According to r²SCAN, RuCuZn₄ (Cmmm) has an atomic volume of 16.1 Å3/atom.
At the r²SCAN level, La₂Mg₅Ag₅ (Pmmm) shows an atomic volume of 22.6 Å3/atom.